Calculated properties

According to rev-vdW-DF2 on r²SCAN+rVV10 geometries, the reaction Si-O + NH3 → Si-NH2 + H-O of one molecule with one Si-O bond in amorphous Zn2SiO4 (at one 1.63 Å bond picked as typical, with the attacked Si bonded to 4 O, and the leaving O to 1 Si and 2 Zn at angles of 124° and 129° to the bond) (remark: not checked against measurements; a learned potential made the glass; other bonds change too; the search is unsure in glasses with a metal; counted from a lower form of the glass) has an energy of the pre-reaction complex relative to the gas-phase molecule and the bare glass of 0.13 eV.

At the ωB97M-V//ωB97X-D3(BJ) level, gaseous Fe(acac)3 (name: tris(acetylacetonato)iron) shows a change in anion energy upon geometry optimization from the neutral structure of -0.32 eV.

At the TASK on r²SCAN geometries level, 3C-SiC (F-43m) with Tl on 6.25% of the Si sites (3.0×10²¹ cm⁻³) (periodic array of neutral dopants, at the undoped r2SCAN lattice, no spin-orbit coupling) (remark: not checked against measurements; its carriers are neither clearly free nor bound) shows a doping-induced conduction band edge shift (aligned at the host cores) of 0.341 eV, an unfolded spectral weight of the conduction band minimum of 88 % and a Tl contribution to the conduction band minimum of 6.4 %.

At the DFT-r2SCAN level, W substituting for Ru at the coincidence interface of RuAl(110) with Si-terminated 3C-SiC(111) (one solute atom per 1.64 nm², matched at 13:20 surface cells, rotated by 16.1°, SiC strained by 0.8% and -1.3%) (remark: this method missed its lab check; an idealized interface, with no sites tried inside the SiC; the host has moments that may be an artifact; includes a transfer of charge that parted faces wouldn't have) shows a change in Griffith work of interfacial separation per solute atom (Rice-Wang, negative if embrittling), solute on the SiC fracture surface of 2.05 eV and a shift in the work of separation per unit interface area due to segregation, for cleavage leaving the solute on SiC of 0.20 J m-2.

According to DFT-r2SCAN, the 17 O atoms (those within 4 Å of the defect) at an O vacancy with one H 2.5 Å away (charge -1; as H on metal; the missing O was bonded to 4 In; the metals nearest to the vacant site are In at 1.6 Å, In at 1.9 Å, In at 2.4 Å, In at 2.6 Å and Zn at 3.6 Å) in amorphous ternary oxide containing indium and zinc in a mole ratio of 2 to 1 (remark: not checked against measurements; a learned potential made the glass; it may ionize in a larger cell; metals trap two of the electrons, and in HSE06 such forms are almost never as stable as charge +1; without the cell's charged background, about 0.2 eV higher per unit of positive charge) has an average defect-induced change in the initial-state O 1s binding energy of the same atoms of -0.01 eV.

According to r²SCAN+rVV10, the reaction Pb* + TMEDA(g) → Pb(TMEDA)* (TMEDA = tetramethylethylenediamine) at a top Pb atom (originally bonded to 7 F) on (111) surface of β-PbF2 (1.35 nm² slab cell) (remark: not checked against measurements) has a reaction energy of the ligand's uptake of -1.14 eV.

According to HSE06 on r²SCAN geometries, an In atom (bonded to 5 O; 2.98 Å from the defect) at an O vacancy holding two H (charge +2; as one H on metal and a hydroxyl; the missing O was bonded to 1 In and 2 Ga; nearest metals Ga at 2.0 Å, Ga at 2.1 Å, In at 2.4 Å, In at 3.0 Å and Ga at 3.7 Å) in amorphous In-Ga oxide (In:Ga = 2:1) (remark: such values missed their lab check, which had only other elements; a learned potential made the glass) has a ¹¹⁵In nuclear quadrupole coupling constant (C_Q) of -272 MHz.

According to CCSD(T)//ωB97X-D3(BJ), the gas-phase ion-pair formation e⁻ + CuCl(NMe3) → CuCl⁻ + NMe3⁺ + e⁻ (remark: not checked against measurements) has a 0 K thermochemical threshold energy of 8.69 eV.

At the r²SCAN molecular dynamics level, a recoiling Al atom in Al2O3 (corundum structure, bonded to 6 O, 190-atom cell at 0 K, kicked about 3° off [000-1], 61° from pointing at a bonded neighbour, on a line that passes 0.2 Å from the Al atom 3.8 Å ahead, one trajectory after a recoil of 15.7 eV) shows a residual misplaced atom count (interstitial, shifted or anti-site) of 1, a number of same-species replacements of 0.00 and a final PKA distance d_final from its starting site of 0.0 Å.

According to rev-vdW-DF2, the reaction HCOOH* → HCO* + OH* on Ru(10-15) precovered with 1.2 dmbd per nm² (1.69 nm² cell, dmbd: 2,3-dimethylbutadiene) (remark: this method missed its lab check on clean surfaces' barriers) has an E_TS − E(separately adsorbed products) of 1.56 eV.

According to r²SCAN on r²SCAN+rVV10 geometries, a C atom (bonded to 3 H and C; one of 2 alike) of intact adsorbed iPrOH on aminated m-HfO2(001) (3.8 μ-NH2 nm⁻², 3.8 μ-OH nm⁻²) (surface coverage 0.95 nm⁻²) (remark: the surface is metastable, as it has a lower form) has a Bader charge on C in the ground state of 0.00 e, a Bader charge on core-ionised C, counting the hole's positive charge of -1.13 e and a screening electrons gained by the adsorbate with the core hole (Bader count, which overstates charge transfer) of 0.09.

According to r²SCAN+rVV10, the removal of one surface atom as GeCl(g) on Ge(111):H, one H on each top Ge atom, after substituting Cl for 7.2 H per nm² (1.25 nm² slab cell) (remark: not checked against measurements; an upper bound) has a lowest removal energy found among the sites, with any ligands supplied by the surface of 4.72 eV.